Within r²SCAN+rVV10, polar o-HfO$_2$ co-doped on the cation sublattice with Mg (6.25%) and Nb (12.5%) (unstressed, one Hf$_{26}$Nb$_4$Mg$_2$O$_{64}$ special quasi-random structure, single-domain, long axis labelled 1, positive 3 along the polarization relative to the fluorite parent phase) (remark: not checked against measurements) is found to have a stiffness tensor element c$_{44}$ of 90 GPa, a stiffness tensor element c$_{55}$ of 88 GPa and a stiffness tensor element c$_{66}$ of 129 GPa.
Sc,Cl-codoped polar orthorhombic ZrO$_2$ (Pca2₁) with Sc on 6.25% of cation sites and Cl on 3.12% of anion sites (unstressed, one Zr$_{30}$Sc$_2$O$_{62}$Cl$_2$ special quasi-random structure, single-domain, long axis labelled 1, positive 3 along the polarization relative to the fluorite parent phase) was studied in HSE06 (remark: not checked against measurements), where its stiffness tensor element c$_{44}$ equals 83 GPa, its stiffness tensor element c$_{55}$ equals 73 GPa and its stiffness tensor element c$_{66}$ equals 110 GPa.